First-principles data

Task: estimate the DFT-PBE result for Ca4Pd4NiAs5 (Cmcm, no. 63).
Answer: volume 20.4 Å³ per atom